Ba3GeO5 in P-43m, no. 215, Ga incorporated on the Ge sublattice (Ga_{Ge}), 1 in 4; r2SCAN meta-GGA; a-axis length 5.564 angstrom; average distance from the dopant site to its 4 nearest neighbors 1.860 angstrom; change in average atomic volume -0.307 %
chalcopyrite CuAlSe2 in I-42d, Sc substituting for Cu, 1 in 8; r2SCAN meta-GGA; a-axis length 5.650 angstrom; unit cell dimension c 11.12 angstrom; average distance from the dopant site to its 4 nearest neighbors 2.626 angstrom; change in average atomic volume 2.675 %